First-principles data

gas-phase reaction e + GaH<sub>3</sub>(AsH<sub>3</sub>) → AsH<sub>3</sub>⁺ + GaH<sub>3</sub> + 2e; ωB97M-V//ωB97X-D3(BJ) (remark: not checked against measurements); thermochemical threshold energy at 0 K: 10.04 eV
Cu(Me-amd) adsorbed on Al-terminated θ-CuAl2(001), Me-amd: N,N'-dimethylacetamidinate; detailed balance with unit sticking on rev-vdW-DF2 (remark: this method missed its lab check on binding energies; some starts fell apart, so it may be short-lived); log10 of the desorption rate constant in s⁻¹ (200 °C): -26.4; log10 of the desorption rate constant in s⁻¹ (300 °C): -18.4; log10 of the desorption rate constant in s⁻¹ (400 °C): -12.8
atomic Cl adsorbed on Mo(110) precovered with 5.3 Cl per nm², 1.12 nm² cell; r²SCAN+rVV10//rev-vdW-DF2 (remark: the same calculation in rev-vdW-DF2 missed its lab check on clean surfaces; the layer rearranges into a higher form than its reference, and a lower one may exist); adsorption energy (negative if bound): -3.99 eV; change in adsorption energy from the clean surface (positive if weaker): 0.58 eV
dissociation of gaseous Co(CO)(NO)(OH<sub>2</sub>) into Co(CO)(NO) and H<sub>2</sub>O; CCSD(T)//ωB97X-D3(BJ) (remark: not checked against measurements; some of this molecule's thresholds have a large triples correction); bond dissociation energy at 0 K: 0.96 eV
CCHCHCHC* + O* -> CCHCHCC* + OH* on Rh (211); harmonic transition-state theory on optB88-vdW//rev-vdW-DF2 (remark: the same calculation in rev-vdW-DF2 missed its lab check on barriers); log10 of the forward rate constant in s⁻¹ (200 °C, per site at unit coverages): -3.3; log10 of the forward rate constant in s⁻¹ (300 °C, per site at unit coverages): -0.5; log10 of the forward rate constant in s⁻¹ (400 °C, per site at unit coverages): 1.5; log10 of the backward rate constant in s⁻¹ (300 °C, per site at unit coverages): 2.3
AcOOH oxidation in aqueous medium of the Si–Ge bond in a cluster mimicking SiGe beneath a native oxide film (Si(OSiH<sub>3</sub>)<sub>2</sub>(GeH<sub>3</sub>)-GeH<sub>3</sub>), microsolvated by 3 additional H2O, c(etchant) = 1 mol/L, oxidation in multiple steps; PBE0-D3(BJ)/SMD//B3LYP-D4 (remark: this method missed its lab check; the change with temperature is unreliable; ωB97M-V's barriers for Ge and SiGe are far above those from measured etch rates); log10 of the Eyring rate per bond in s⁻¹ (80 °C, 1 mol/L of etchant): 0.3
aqueous cleavage of the Ga-O bond of Ga(OH)2(H2O)-OSn(OH)3 (a cluster model of an oxide of In, Ga, Zn or Sn, such as IGZO or ITO) by acid hydrolysis with H3O⁺, 1 M etchant, +3 explicit H2O, hydrolytic cleavage; ωB97M-V/C-PCM//B3LYP-D4 (remark: this method missed its lab check; the change with temperature is unreliable; the metal has fewer neighbors than in many solids, so may react far more easily than its film; the metal may hold too few waters; ωB97M-V's barriers on metals are below measured ones; forms with a further bridge, which can be much lower, were left out); log10 of the Eyring rate per bond in s⁻¹ (80 °C, 1 mol/L of etchant): 3.1; log10 of the Eyring rate per bond in s⁻¹ (160 °C, 1 mol/L of etchant): 4.6
amorphous Si3N4 with 4.3 NH2 and 4.3 NH per nm², H2O adsorbed on a full inhibitor layer of benzenethiol (bound by PhSH + NH2* → C6H5S* + NH3; 3.4 per nm²), 1.16 nm² cell; r²SCAN+rVV10 (remark: this method missed its lab check on layers' densities and losses; one patch of a glass that a learned potential made; the slab has a lower form); molecular adsorption energy (negative if bound): -0.35 eV
hydroxylated α-Al<sub>2</sub>O<sub>3</sub>(0001) (15.3 bridging OH/nm²), C atom (bonded to 2 O and C) of intact adsorbed CF3COOH, at a coverage of 0.73/nm²; r²SCAN on r²SCAN+rVV10 geometries (remark: partly dissociated, with a bond stretched by over 18%); Bader charge of C (ground state): 1.78 e
wurtzite GaN with Zn on 8.33% of the cation sites and Si on 8.33% of the cation sites, stress-free, one quasi-random Ga40Zn4Si4N48 cell, uniform polarization reversal through the layered hexagonal structure; DFT-LDA (remark: the same calculation in r2SCAN+rVV10 missed its lab check; real films switch at far lower fields); intrinsic coercive field from the path's steepest slope (forward): 41.0 MV/cm; intrinsic coercive field from the path's steepest slope (backward): 42.1 MV/cm
clean (100) surface of TiN, reaction [C6H5N]H* + HfCl4 → [C6H5N]HfCl3* + HCl at a full inhibitor layer of aniline (bound by aniline → C6H6N* + ½ H2; 4.5 per nm²), less one molecule per cell,, 1.78 nm² slab cell, gas phase at 10 Pa; transition-state theory on optB88-vdW//r²SCAN+rVV10 (remark: not checked against measurements; from a constrained structure, not a true saddle; the products lie above the transition state; with estimated vibrations); log10 of the rate constant of the reaction from the adsorbed state in s⁻¹ (250 °C): 0.9
gas-phase formation of BCl(CH₃)₂ and Al(CH₃)Cl₂ from B(CH₃)₃ and AlCl₃ via ligand exchange; ωB97X-D3(BJ); B-C distance (reacting bond in the first reactant): 1.58 Å; B-C Mayer bond order (reacting bond in the first reactant): 1.19; Hirshfeld charge on the B in the first reactant: 0.20 e; Al-Cl distance (reacting bond in the second reactant): 2.07 Å; Al-Cl Mayer bond order (reacting bond in the second reactant): 1.27; Hirshfeld charge on the Al in the second reactant: 0.54 e
gas-phase reaction XeF2 → XeF + F; a collision-limit estimate on r²SCAN-D4//PBE0-D3(BJ) (remark: not checked against measurements); log10 of an upper bound on the high-pressure rate constant in s⁻¹ (200 °C): -8.9; log10 of an upper bound on the high-pressure rate constant in s⁻¹ (300 °C): -4.3; log10 of an upper bound on the high-pressure rate constant in s⁻¹ (400 °C): -1.0
(3OH + H<sub>2</sub>O)/AlN(0001) with one adsorbate on each top-layer Al, Cl atom (no bond to the surface; accepting 3 H bonds from O) of reacted HfCl4 (split into Cl3Hf (on O) and Cl (with no bond to the surface)), at a coverage of 1.00/nm²; HSE06 ΔSCF on r²SCAN+rVV10 geometries (remark: not checked against measurements; the slab has an unscreened polarization field; the surface is metastable, as it has a lower form; other products may be lower); core-level Cl 2p3/2 binding-energy shift (relative to Cl bonded to Hf in gaseous HfCl4): -4.09 eV
Lu<sub>5</sub>Ge<sub>3</sub> [P6<sub>3</sub>/mcm, no. 193], cell and coordinates from the r²SCAN meta-GGA; PBEsol + Boltzmann transport with a constant relaxation time (remark: the same calculation in r2SCAN missed its lab check on Hall coefficients for a constant mean free path); ordinary weak-field Hall coefficient at 295 K (negative if electron-like) (field along a): -18.2 ×10⁻¹⁰ m³/C; ordinary weak-field Hall coefficient at 295 K (negative if electron-like) (field along c): -32.3 ×10⁻¹⁰ m³/C; ordinary weak-field Hall coefficient at 295 K (negative if electron-like) (averaged over directions): -22.9 ×10⁻¹⁰ m³/C
bare Cu(111) following bromine adsorption, 6.1 × 10¹⁴ cm⁻² Br added, simulation cell with a 0.66 nm² cross-section parallel to the surface; r²SCAN+rVV10; mean Bader charge (added Br bonded to 3 Cu, in an hcp hollow): -0.42 e; mean Br-Cu bond length (added Br bonded to 3 Cu, in an hcp hollow): 2.490 Å
Cl atom transfer from adsorbed Nb(CH<sub>3</sub>)Cl to the Si-terminated NbSi<sub>2</sub>(10-12) surface, leaving Nb(CH<sub>3</sub>)*; harmonic transition-state theory on RPBE//rev-vdW-DF2; log10 of the forward rate constant in s⁻¹ (200 °C): 6.7; log10 of the forward rate constant in s⁻¹ (300 °C): 7.9; log10 of the forward rate constant in s⁻¹ (400 °C): 8.8; log10 of the backward rate constant in s⁻¹ (300 °C, per site at unit coverages): 8.8
N on O's site in amorphous In-Ga-Zn oxide (In:Ga:Zn = 3:2:1), at an O site originally bonded to Ga at 1.88 Å, Zn at 1.98 Å, In at 2.36 Å, In at 2.58 Å, Fermi level at the conduction band minimum, against ½N2 and ½O2; HISS (remark: a learned potential made the glass; not checked against measurements, and a related check on crystals missed; a single hole may be bound too weakly; one site in one model); formation energy (charge 0): 4.41 eV
atomic C adlayer on Si/Ti-terminated Ti<sub>5</sub>Si<sub>3</sub>(0001), 1.44 nm² of surface per periodic cell; rev-vdW-DF2 (remark: the surface itself rearranges); work function (14.6 per nm²): 5.06 eV; mean Bader charge per adsorbate (14.6 per nm²): -2.09 e
SiO<sub>2</sub> on Si(111), Si dangling bond (backed by three Si, a centre of the Pb family) near the interface, 0.9 Å deep in Si, measured from interface 2; TASK (remark: one site in one model; the same calculation in HSE06 failed its lab check); transition level above valence band of Si (0/-1): 0.71 eV
anatase-type TiO<sub>2</sub> containing 2 interstitial H and 2 Ti-site Y for every 8 formula units, most stable of the configurations tested, unstressed, P1 space group, axes in the ideal anatase setting with a ≤ b; DFT (PBEsol) (remark: not checked against measurements; the anatase cell is partly reconstructed; includes local shifts around the defects); mean polar displacement of Ti along a: 0.017 Å; mean polar displacement of Ti along b: 0.023 Å; mean polar displacement of Ti along c: 0.051 Å; ionic polarization from formal charges: 9.6 μC/cm²
zirconium oxide (ZrO<sub>2</sub>) [Pca2<sub>1</sub>, no. 29], Cl at an interstitial site (Cl<sub>i</sub>); DD-RSH-CAM (remark: a lower state may be missing; the guest may have taken a host atom's site; a further charge may be stable; this method missed its lab check); highest stable charge: 1 e; lowest stable charge: -2 e
polar Pca2₁ phase of ZrO<sub>2</sub> with 6.25 cat.% Sc and compensating vacancies on 1.56% of O sites, (111) thin film under -2% epitaxial strain, equal biaxial, one Zr<sub>30</sub>Sc<sub>2</sub>O<sub>63</sub> SQS supercell, single-domain, Cartesian 1 along the longest lattice vector of the polar cell, 3 along +P with fluorite as the zero of polarization; DFT-LDA (remark: not checked against measurements); piezoelectric constant d33,f of a clamped film (along its normal): -2.72 pm/V
amorphous In-Ga-Zn oxide (In:Ga:Zn = 3:1:2), In atom (neighbours O at 2.07, 2.12, 2.15, 2.23 and 2.28 Å; nearest metal In at 3.28 Å; 3.01 Å from the defect) at an O vacancy (charge +2; the missing O was bonded to 3 In and 1 Zn; nearest metals Zn at 1.9 Å, In at 1.9 Å, In at 2.6 Å, In at 2.9 Å and In at 3.0 Å); LAK on r²SCAN geometries (remark: such values missed their lab check, which had only other elements; a learned potential made the glass); quadrupole coupling C_Q of ¹¹⁵In: 278 MHz; field-gradient asymmetry η: 0.36